DFT results

Si(110):H with a single H on every topmost Si atom, N atom (in F2HN, which has no bond to the surface; bonded to H and 2 F; donating an H bond to F) of reacted NF3 (split into F2HN (with H from the slab, with no bond to the surface) and F (on Si)), coverage = 0.80/nm2
functional: HSE06 ΔSCF on r²SCAN+rVV10 geometries
remark: other products may be lower; less sure, as electrons probably drifted into a level that the hole pulls down; a charge-transfer final state, so the main line may lie higher
core-level N 1s binding energy (from the vacuum level of the adsorbate-free surface, calibrated to one measured line): 408.70 eV